Simulation summary

Stillinger-Weber (force field) run on CdHg2Zn2Te5 in C2 (remark: without LO-TO splitting) finished: maximum zone-center phonon frequency (no LO-TO splitting) = 262 cm⁻¹